Computed values

| Formula | System | Functional | r_min(Ti–Ir) measured from the solute [Å] | Bader charge on the Ti solute atom [e] | Voronoi volume VV of solute Ti [Å³] |
|---|---|---|---|---|---|
| Ti located at the Σ5 (001) twist grain boundary of fcc Ir | most stable site, one solute atom per 0.74 nm² | r2SCAN | 2.62 | 1.62 | 14.1 |